Calculated properties

We ran DFT-r2SCAN on Pt on Al's site in amorphous Al2O3 (mean over sites, Fermi level at the valence band's top, against fcc Pt and fcc Al) (remark: the same calculation in HSE06 failed its lab check; a learned potential made the glass) and found that its E_form for charge state +1 is 7.81 eV, its E_form for charge state 0 is 8.74 eV, its E_form for charge state -1 is 10.47 eV, its E_form for charge state -2 is 13.89 eV and its E_form for charge state -3 is 17.11 eV.

When interstitial O (O_{i}) in amorphous La20Al20O60 (at.%) (site-averaged, E_F − E_VBM = 0, O2 molecules as the reservoir) is calculated with DFT-r2SCAN (remark: the same calculation in HSE06 failed its lab check; a learned potential made the glass), the E_form for charge state +1 is -0.03 eV, the E_form for charge state 0 is 0.19 eV, the E_form for charge state -1 is 1.58 eV and the E_form for charge state -2 is 2.39 eV.

When Ir on Hf's site in amorphous HfO2 (mean over sites, Fermi level at the valence band's top, against fcc Ir and hcp Hf) is calculated with DFT-r2SCAN (remark: the same calculation in HSE06 failed its lab check; a learned potential made the glass), the E_form for charge state +1 is 8.87 eV, the E_form for charge state 0 is 10.04 eV, the E_form for charge state -1 is 11.87 eV, the E_form for charge state -2 is 14.80 eV and the E_form for charge state -3 is 17.65 eV.

We ran DFT-r2SCAN on S incorporated on the O site (S_{O}) in amorphous Zr18.18Al18.18O63.64 (at.%) (site-mean value, ε_F = 0 at VBM, with orthorhombic S8 and molecular O2 as reservoirs) (remark: the same calculation in HSE06 failed its lab check; a learned potential made the glass) and found that its E_form for charge state +2 is 1.28 eV, its E_form for charge state +1 is 3.00 eV, its E_form for charge state 0 is 3.83 eV and its E_form for charge state -1 is 7.55 eV.

When a missing Sn atom (V_{Sn}) in amorphous Zn20Sn20O60 (at.%) (mean over sites, Fermi level at the valence band's top, against grey Sn) is calculated with DFT-r2SCAN (remark: the same calculation in HSE06 failed its lab check; a learned potential made the glass), the E_form for charge state -2 is 8.77 eV, the E_form for charge state -3 is 9.70 eV and the E_form for charge state -4 is 10.52 eV.

We ran DFT-r2SCAN on Mg incorporated on the Ga site (Mg_{Ga}) in amorphous Ga40O60 (at.%) (site-averaged, E_F at VBM, referenced to hcp Mg and α-Ga) (remark: the same calculation in HSE06 failed its lab check; a learned potential made the glass) and found that its E_form for charge state 0 is 0.42 eV and its E_form for charge state -1 is 0.72 eV.

We ran DFT-r2SCAN on a missing Sr atom (V_{Sr}) in amorphous Sr20Ti20O60 (at.%) (at the VBM, averaged over sites, with fcc strontium as the elemental reference) (remark: the same calculation in HSE06 failed its lab check; a learned potential made the glass) and found that its E_form for charge state 0 is 8.16 eV, its E_form for charge state -1 is 9.17 eV and its E_form for charge state -2 is 9.80 eV.

We ran DFT-r2SCAN on Mn on Si's site in amorphous SiO2 (mean over sites, Fermi level at the valence band's top, against δ-Mn and Si) (remark: the same calculation in HSE06 failed its lab check; a learned potential made the glass) and found that its E_form for charge state +1 is 3.88 eV, its E_form for charge state 0 is 4.85 eV, its E_form for charge state -1 is 7.91 eV and its E_form for charge state -2 is 13.32 eV.